amorphous form of InGaZnO$_4$, O atom (bonded to 2 In, 1 Ga and 1 Zn; to 1 In and 2 Ga without the defect; 2.39 Å from the defect) at an O vacancy with one H 2.3 Å away (charge -1; as H on metal; the missing O was bonded to 1 In and 2 Ga; the metals nearest to the vacant site are Ga at 1.5 Å, Zn at 1.6 Å, Zn at 2.3 Å, Ga at 2.5 Å and Ga at 3.0 Å); HSE06 on r2SCAN geometries (remark: such values missed their lab check; a learned potential made the glass; metals trap two of the electrons, and in HSE06 such forms are almost never as stable as charge +1); oxygen-17 quadrupolar coupling C_Q -3.75 MHz
amorphous In-Ga-O with In:Ga = 1:1, O atom (bonded to 2 In and 1 Ga at 1.86 to 2.18 Å), pristine, quenched model 6; HSE06 on r2SCAN geometries (remark: such values missed their lab check; a learned potential made the glass); oxygen-17 quadrupolar coupling C_Q 5.87 MHz
a-In–Ga–Zn–O with cation ratio In:Ga:Zn = 3:1:2, O atom (bonded to 1 In, 1 Ga and 1 Zn; 2.93 Å from the defect) at an O vacancy with one H 3.6 Å away (charge -1; as H on metal; the missing O was bonded to 3 In and 1 Ga; the metals nearest to the vacant site are Zn at 1.5 Å, Ga at 1.6 Å, In at 2.5 Å, Zn at 2.8 Å and Zn at 3.5 Å); HSE06 on r2SCAN geometries (remark: such values missed their lab check; a learned potential made the glass; it may ionize in a larger cell; metals trap two of the electrons, and in HSE06 such forms are almost never as stable as charge +1); oxygen-17 quadrupolar coupling C_Q 4.33 MHz
amorphous Ga-Zn-O with Ga:Zn = 2:1, O atom (bonded to 3 Ga; 3.74 Å from the defect) at interstitial H (charge +1; as a hydroxyl; nearest metals Ga at 2.3 Å, Ga at 2.4 Å, Ga at 2.6 Å, Zn at 2.6 Å and Zn at 3.0 Å); HSE06 on r2SCAN geometries (remark: such values missed their lab check; a learned potential made the glass); oxygen-17 quadrupolar coupling C_Q 6.20 MHz
amorphous In-Ga-O with In:Ga = 2:1, O atom (of a hydroxyl; neighbours Ga at 2.04 Å (which has 6 O), In at 2.32 Å (5 O), In at 2.39 Å (6 O); H at 0.971 Å; 0.97 Å from the defect) at interstitial H (charge +1; as a hydroxyl; nearest metals Ga at 2.4 Å, In at 2.6 Å, Ga at 2.9 Å, In at 2.9 Å and In at 3.1 Å); HSE06 on r2SCAN geometries (remark: such values missed their lab check; a learned potential made the glass); oxygen-17 quadrupolar coupling C_Q -6.40 MHz; quadrupole asymmetry parameter η 0.61
a-In–Ga–Zn–O with cation ratio In:Ga:Zn = 5:1:6, O atom (bonded to 2 In, 1 Ga and 1 Zn; to 1 In, 1 Ga and 1 Zn without the defect; 3.23 Å from the defect) at interstitial H (charge +1; as a hydroxyl; nearest metals In at 2.6 Å, In at 2.7 Å, In at 2.7 Å, Zn at 2.9 Å and Ga at 2.9 Å); LAK on r2SCAN geometries (remark: such values missed their lab check; a learned potential made the glass; includes a lasting rearrangement of the glass); oxygen-17 quadrupolar coupling C_Q -1.69 MHz
amorphous In-Ga-Zn oxide (In:Ga:Zn = 1:3:6), O atom (bonded to 4 Zn; 3.29 Å from the defect) at an O vacancy (charge 0; the missing O was bonded to 1 Ga and 3 Zn; nearest metals Zn at 1.7 Å, Zn at 1.7 Å, Zn at 1.9 Å, Ga at 2.1 Å and Ga at 3.3 Å); r2SCAN (remark: such values missed their lab check; a learned potential made the glass); oxygen-17 quadrupolar coupling C_Q 3.38 MHz; quadrupole asymmetry parameter η 0.64
a-In–Ga–Zn–O with cation ratio In:Ga:Zn = 3:2:1, O atom (bonded to 1 In, 2 Ga and 1 Zn; 2.51 Å from the defect) at an O vacancy holding one H (charge +1; as H on metal; the missing O was bonded to 2 In, 1 Ga and 1 Zn; nearest metals Ga at 1.8 Å, Zn at 2.1 Å, In at 2.2 Å, In at 2.5 Å and In at 3.4 Å); HSE06 on r2SCAN geometries (remark: such values missed their lab check; a learned potential made the glass; the sign means little, as η is near 1); oxygen-17 quadrupolar coupling C_Q 1.91 MHz
a-In–Ga–Zn–O with cation ratio In:Ga:Zn = 4:1:1, O atom (bonded to 4 In; 2.78 Å from the defect) at an O vacancy holding two H (charge +2; as one H on metal and a hydroxyl; the missing O was bonded to 4 In; nearest metals In at 2.1 Å, In at 2.3 Å, In at 2.5 Å, In at 2.6 Å and Ga at 3.3 Å); LAK on r2SCAN geometries (remark: such values missed their lab check; a learned potential made the glass); oxygen-17 quadrupolar coupling C_Q 1.89 MHz
amorphous Ga-Zn oxide (Ga:Zn = 1:2), O atom (bonded to 1 Ga and 2 Zn; to 1 Ga and 3 Zn without the defect; 3.39 Å from the defect) at an O vacancy with one H 3.9 Å away (charge -1; as H on metal; the missing O was bonded to 1 Ga and 3 Zn; the metals nearest to the vacant site are Zn at 1.5 Å, Zn at 1.6 Å, Zn at 1.8 Å, Zn at 2.0 Å and Zn at 3.3 Å); r2SCAN (remark: such values missed their lab check; a learned potential made the glass; metals trap two of the electrons, and in HSE06 such forms are almost never as stable as charge +1); oxygen-17 quadrupolar coupling C_Q 4.88 MHz; quadrupole asymmetry parameter η 0.17
amorphous In-Zn oxide (In:Zn = 2:1), O atom (bonded to 3 In and 1 Zn; 3.92 Å from the defect) at interstitial H (charge +1; as a hydroxyl; nearest metals Zn at 2.4 Å, In at 2.6 Å, In at 2.7 Å, In at 2.7 Å and Zn at 3.0 Å); HSE06 on r2SCAN geometries (remark: such values missed their lab check; a learned potential made the glass; includes a lasting rearrangement of the glass); oxygen-17 quadrupolar coupling C_Q 2.21 MHz
amorphous In-Ga-O with In:Ga = 1:5, O atom (bonded to 2 In and 2 Ga at 1.88 to 2.33 Å), pristine, quenched model 4; r2SCAN (remark: such values missed their lab check; a learned potential made the glass; the sign means little, as η is near 1); oxygen-17 quadrupolar coupling C_Q -2.33 MHz; quadrupole asymmetry parameter η 0.91
amorphous In-Zn oxide (In:Zn = 5:1), O atom (bonded to 2 In and 1 Zn at 1.93 to 2.13 Å), defect-free, quenched sample 5; r2SCAN (remark: such values missed their lab check; a learned potential made the glass); oxygen-17 quadrupolar coupling C_Q 5.16 MHz; quadrupole asymmetry parameter η 0.38
a-In–Ga–Zn–O with cation ratio In:Ga:Zn = 2:3:1, O atom (bonded to 2 In and 2 Zn; 3.04 Å from the defect) at an O vacancy (charge +2; the missing O was bonded to 1 In and 2 Ga; nearest metals Ga at 2.3 Å, Ga at 2.4 Å, In at 2.6 Å, Zn at 2.8 Å and Ga at 3.1 Å); r2SCAN (remark: such values missed their lab check; a learned potential made the glass; includes a lasting rearrangement of the glass); oxygen-17 quadrupolar coupling C_Q 1.46 MHz; quadrupole asymmetry parameter η 0.65
amorphous In-Zn-O with In:Zn = 1:3, O atom (bonded to 2 In and 2 Zn; 3.07 Å from the defect) at interstitial H (charge -1; as H on metal; nearest metals Zn at 1.6 Å, In at 1.9 Å, Zn at 2.4 Å, Zn at 3.1 Å and Zn at 3.4 Å); HSE06 on r2SCAN geometries (remark: such values missed their lab check; a learned potential made the glass; usually not the lowest form at this charge); oxygen-17 quadrupolar coupling C_Q -3.97 MHz
a-In–Ga–Zn–O with cation ratio In:Ga:Zn = 1:1:2, O atom (bonded to 2 Ga and 1 Zn; 3.38 Å from the defect) at interstitial H (charge -1; as H on metal; nearest metals Zn at 1.7 Å, Ga at 1.7 Å, Zn at 2.6 Å, Ga at 3.2 Å and In at 3.3 Å); HSE06 on r2SCAN geometries (remark: such values missed their lab check; a learned potential made the glass; usually not the lowest form at this charge; includes a lasting rearrangement of the glass); oxygen-17 quadrupolar coupling C_Q 4.00 MHz
amorphous In-Ga-Zn oxide (In:Ga:Zn = 2:1:2), O atom (bonded to 2 In and 1 Ga; 3.02 Å from the defect) at an O vacancy holding one H (charge -1; as H on metal; the missing O was bonded to 1 In, 1 Ga and 1 Zn; nearest metals Ga at 1.8 Å, Zn at 1.9 Å, Zn at 2.5 Å, In at 2.7 Å and Ga at 3.6 Å); LAK on r2SCAN geometries (remark: such values missed their lab check; a learned potential made the glass; it may ionize in a larger cell; metals trap two of the electrons, and in HSE06 such forms are almost never as stable as charge +1); oxygen-17 quadrupolar coupling C_Q 4.93 MHz
amorphous Ga-Zn-O with Ga:Zn = 5:1, O atom (bonded to 3 Ga; 2.56 Å from the defect) at an O vacancy with one H 2.2 Å away (charge -1; as H on metal; the missing O was bonded to 2 Ga and 1 Zn; the metals nearest to the vacant site are Ga at 1.6 Å, Ga at 1.7 Å, Zn at 2.4 Å, Ga at 3.0 Å and Ga at 3.1 Å); LAK on r2SCAN geometries (remark: such values missed their lab check; a learned potential made the glass; metals trap two of the electrons); oxygen-17 quadrupolar coupling C_Q 4.38 MHz
amorphous In-Zn-O with In:Zn = 1:2, O atom (bonded to 1 In and 3 Zn at 2.00 to 2.20 Å), pristine, quenched model 3; r2SCAN (remark: such values missed their lab check; a learned potential made the glass); oxygen-17 quadrupolar coupling C_Q -2.84 MHz; quadrupole asymmetry parameter η 0.70
amorphous Ga-Zn-O with Ga:Zn = 1:5, O atom (bonded to 1 Ga and 3 Zn; 2.95 Å from the defect) at an O vacancy holding one H (charge +1; as H on metal; the missing O was bonded to 1 Ga and 3 Zn; nearest metals Zn at 1.7 Å, Zn at 2.1 Å, Zn at 2.2 Å, Ga at 3.0 Å and Zn at 3.4 Å); HSE06 on r2SCAN geometries (remark: such values missed their lab check; a learned potential made the glass); oxygen-17 quadrupolar coupling C_Q -4.08 MHz
a-In–Ga–Zn–O with cation ratio In:Ga:Zn = 3:1:1, O atom (bonded to 1 In, 1 Ga and 1 Zn; 3.90 Å from the defect) at interstitial H (charge -1; as a hydroxyl; nearest metals Zn at 2.5 Å, Ga at 2.7 Å, In at 2.7 Å, Zn at 2.7 Å and In at 2.9 Å); r2SCAN (remark: such values missed their lab check; a learned potential made the glass; it may ionize in a larger cell; metals trap two of the electrons, and in HSE06 such forms are almost never as stable as charge +1); oxygen-17 quadrupolar coupling C_Q 4.61 MHz; quadrupole asymmetry parameter η 0.82
amorphous In-Ga-Zn oxide (In:Ga:Zn = 1:1:4), O atom (bonded to 2 Ga and 1 Zn at 1.84 to 2.03 Å), defect-free, quenched sample 6; r2SCAN (remark: such values missed their lab check; a learned potential made the glass); oxygen-17 quadrupolar coupling C_Q 5.77 MHz; quadrupole asymmetry parameter η 0.04
amorphous In-Ga-Zn oxide (In:Ga:Zn = 1:2:1), O atom (bonded to 1 In and 2 Ga; 2.96 Å from the defect) at interstitial H (charge -1; as a hydroxyl; nearest metals In at 2.6 Å, In at 2.6 Å, Ga at 2.7 Å, Ga at 2.8 Å and Ga at 3.0 Å); LAK on r2SCAN geometries (remark: such values missed their lab check; a learned potential made the glass; metals trap two of the electrons, and in HSE06 such forms are almost never as stable as charge +1; includes a lasting rearrangement of the glass); oxygen-17 quadrupolar coupling C_Q 3.95 MHz
amorphous Ga-Zn oxide (Ga:Zn = 1:1), O atom (bonded to 1 Ga and 2 Zn at 1.81 to 1.91 Å), defect-free, quenched sample 6; HSE06 on r2SCAN geometries (remark: such values missed their lab check; a learned potential made the glass; the sign means little, as η is near 1); oxygen-17 quadrupolar coupling C_Q 4.80 MHz